Computed values

crystal	case	theory	remark	solute-induced increase in specific grain boundary resistance [fΩ m²]	ASR (area-specific resistance) [fΩ m²]	average reflection probability R [%]	Landauer G/A [×10¹⁵ S/m²]
Cu solute at the (11$\bar{2}$2)[1$\bar{1}$00] STGB in hcp Ru	solute in place of Ru, solute density per area 4.23 nm⁻²	LAK + Landauer transport	the same calculation in r2SCAN missed its lab check on pure metals' clean boundaries; may not be converged	0.197	0.590	49.8	0.8442
Mn at the Σ5 (310)[001] symmetric tilt grain boundary of Rh (fcc)	solute in place of Rh, solute density per area 4.38 nm⁻²	PBEsol + Landauer transport	the same calculation in r2SCAN missed its lab check on pure metals' clean boundaries; the solute changed the boundary's structure; what a magnetic solute adds depends strongly on the functional; may not be converged	0.022	0.565	57.0	1.010
substitutional Al on the Ru site at the Σ5(310)[001] symmetric tilt grain boundary of CsCl-type RuAl	with 3.55 solute atoms per square nanometre	PBEsol + Landauer transport	the same calculation in r2SCAN missed its lab check on pure metals' clean boundaries; may not be converged	-0.070	2.17	74.1	0.3406
Al impurity at the bcc Mo Σ5 (310)[001] symmetric tilt GB	solute in place of Mo, solute density per area 1.27 nm⁻²	r²SCAN + Landauer transport	this method missed its lab check on pure metals' clean boundaries; may not be converged	0.149	0.817	50.0	0.6128
Si substituting for Ni at the Σ5 (310)[001] symmetric tilt grain boundary in CsCl-type NiAl	3.86 solute atoms per nm²	r²SCAN + Landauer transport	this method missed its lab check on pure metals' clean boundaries; the solute changed the boundary's structure; may not be converged	0.621	1.20	54.5	0.4556
Zn at the Σ17 (410)[001] symmetric tilt grain boundary in fcc Cu	solute in place of Cu, solute density per area 3.79 nm⁻²	r²SCAN + Landauer transport	this method missed its lab check on pure metals' clean boundaries; may not be converged	-0.014	0.115	11.6	1.005
S at the Σ3 (111)[1-10] symmetric tilt grain boundary (coherent twin) in fcc Ir	substituting for Ir, 1.3 solute atoms per nm²	r²SCAN + Landauer transport	this method missed its lab check on pure metals' clean boundaries; may not be converged	0.117	0.215	28.9	1.345
Al substituting for Co at the Σ3 (112)[1-10] symmetric tilt grain boundary in fluorite CoSi2	with 0.96 solute atoms per square nanometre	r²SCAN + Landauer transport	this method missed its lab check on pure metals' clean boundaries; may not be converged	-0.21	1.50	54.9	0.3656